Formula & Symmetry & System & Theory & Remark & Result \\
\hline
Ba₆HfO₈ & Fm3̄m & Sr replacing Ba, sublattice concentration 1/12 & PET-OMat-S (machine-learned potential) & - & substitutional energy -0.3 eV \\
Mg6IrBi2 & P31m & neutral Mg vacancy (8-fold site), 27-atom cell & r2SCAN & - & electronic DOS in a window of about ±0.4 eV centered on the Fermi energy 0.299 states/eV per atom \\
Ba2Cd2As3 & C2/m & neutral As vacancy (3-fold site), 42-atom cell, from the pure elements & PET-OMat-S (machine-learned potential) & - & E_form 1.5 eV \\
ordered GeSb₂Se₀.₅Te₃.₅ & Pm & I replacing Te (site 2 of 7), sublattice concentration 1/14 & SCAN & doubtful: it includes the strain energy of another functional's geometry & substitutional energy 0.2 eV \\
Sb2Se2Te & R3m & Re substituting for Sb (next to 6 Se), 12.5% Re & HSE06 & doubtful: the moment doesn't fit the electron count, so bands are partly filled on this k-mesh & calculated HOMO-LUMO energy gap ΔEHL 0.000 eV; net spin magnetization integrated over the cell 0.752 μ_B; maximum atom-resolved spin moment 0.524 μ_B \\
Ti₃RuZn₂ & P4/mmm & - & LDA & - & electronic DOS in a window of about ±0.2 eV centered on the Fermi energy 0.473 states/eV per atom \\
Ti3IrRhIn3 & P-6 & - & LDA & - & electronic DOS in a window of about ±0.4 eV centered on the Fermi energy 0.650 states/eV per atom \\
TiTaAl & P63/mmc & (10-10) surface, 11.8 Å film & PET-OMat-S (machine-learned potential) & - & surface formation energy 2.2 J/m² \\
Zr₃In & - & (0001) thin film, ~10 Å thick, outermost In replaced by Sn & r2SCAN & - & electron work function 4.1 eV \\
SrCuMnTe3 & P21/m & (010) surface, 6.2 Å film & r²SCAN+rVV10 & - & electron work function 4.2 eV \\
ordered AlP₀.₂₅As₀.₇₅ & P3m1 & (112̄0) surface, 6.0 Å thick film & PBEsol & - & surface formation energy 0.8 J/m² \\
V₄AlC₂ & Cmcm & Se replacing C, sublattice concentration 1/12 & PBEsol & - & electronic DOS in a window of about ±0.4 eV centered on the Fermi energy 0.686 states/eV per atom \\